formula; space group; system; theory; Huang-Rhys factor of the defect
Zr2ON2; C2/m; substitutional carbon impurity at the nitrogen site (CN); the study of a defect (r2SCAN, along one configuration coordinate); 9.0
wurtzite AlN; P63mc; Be on Al's site; the study of a defect (r2SCAN, along one configuration coordinate); 17.5